Calculated properties

r2SCAN+rVV10 run on Mo3SeS3Te2 (Cm, #8) finished: average distance between S and its 3 nearest neighbours = 2.421 angstrom, average distance between Se and its 3 nearest neighbours = 2.528 angstrom
rev-vdW-DF2 run on MnNiSe2S2 (Cm, #8) finished: average distance between S and its 3 nearest neighbours = 2.300 angstrom, average distance between Se and its 3 nearest neighbours = 2.420 angstrom
DFT-HSE06 run on NaLiV2Se3S (C2/m, #12) finished: average distance between S and its 3 nearest neighbours = 2.383 angstrom, average distance between Se and its 3 nearest neighbours = 2.482 angstrom
r2SCAN+D3(BJ) run on Hf4Se5S3 (Pm, #6) finished: average distance between S and its 3 nearest neighbours = 2.547 angstrom, average distance between Se and its 3 nearest neighbours = 2.664 angstrom
r2SCAN+rVV10 run on Mo4Te5S3 (Cm) finished: average distance between S and its 3 nearest neighbours = 2.413 angstrom, average distance between Te and its 3 nearest neighbours = 2.722 angstrom
HSE06+D3 run on PtSeS (P2/m) finished: average distance between S and its 3 nearest neighbours = 2.375 angstrom, average distance between Se and its 3 nearest neighbours = 2.490 angstrom
DFT-HSE06 run on Cs4Co2SeS3F2 (Cm, #8) finished: average distance between S and its 3 nearest neighbours = 2.389 angstrom, average distance between Se and its 3 nearest neighbours = 2.456 angstrom
r2SCAN+D3(BJ) run on InGa5TeS5 (Cm) finished: average distance between S and its 3 nearest neighbours = 2.372 angstrom
r2SCAN+D3(BJ) run on Mo3TeSSe4 (Cm) finished: average distance between S and its 3 nearest neighbours = 2.407 angstrom, average distance between Te and its 3 nearest neighbours = 2.706 angstrom
DFT-PBEsol run on Sb4In2Se7SCl2 (P1, #1) finished: average distance between S and its 3 nearest neighbours = 2.610 angstrom
r2SCAN+D3(BJ) run on Bi4Se3SCl4 (Pm, #6) finished: average distance between S and its 3 nearest neighbours = 2.691 angstrom, average distance between Se and its 3 nearest neighbours = 2.798 angstrom
DFT-PBEsol run on Bi8S9O3 (P1, #1) finished: average distance between S and its 3 nearest neighbours = 2.791 angstrom
rVV10 run on FeNb2S6 (C2/m, #12) finished: average distance between S and its 3 nearest neighbours = 2.475 angstrom
DFT-PBEsol run on Sn3Ge3S4Te2 (Cm, #8) finished: average distance between S and its 3 nearest neighbours = 2.626 angstrom
DFT-r2SCAN run on Te2SeSO8 (Cm, #8) finished: average distance between S and its 3 nearest neighbours = 1.548 angstrom, average distance between Se and its 3 nearest neighbours = 1.719 angstrom
HSE06+D3 run on Bi8Te9S3 (Pm) finished: average distance between S and its 3 nearest neighbours = 2.723 angstrom, average distance between Te and its 3 nearest neighbours = 3.104 angstrom
DFT-r2SCAN run on Pb2Ge8Se3STe6 (Cm, #8) finished: average distance between S and its 3 nearest neighbours = 2.519 angstrom, average distance between Se and its 3 nearest neighbours = 2.721 angstrom
r2SCAN+D3(BJ) run on TiSn2TaSe6S2 (Pm, #6) finished: average distance between S and its 3 nearest neighbours = 2.540 angstrom, average distance between Se and its 3 nearest neighbours = 2.661 angstrom